MACE-MPA-0 (machine-learned potential) run on ordered Mg0.2Cd0.2Zn0.6O (#8) finished: bulk modulus = 113 GPa
DFT-PBE run on HfSeTe, freestanding sheet finished: lattice constant a = 3.857 Å, mean distance to the nearest neighbour = 2.754 Å, height between the outermost atoms = 3.356 Å, mean distance from Se to its 3 nearest neighbours = 2.678 Å
DFT-PBE run on thortveitite-type indium disilicate, N-for-O substitution (site 2 of 3), 14.3% N finished: net spin moment of the cell = 1 μB, largest spin moment on one atom = 0.261 μB
DFT (r2SCAN) run on magnesium lead oxide (MgPbO2) (#99), freestanding sheet, 2 layers (remark: doubtful) finished: electron affinity = 2.29 eV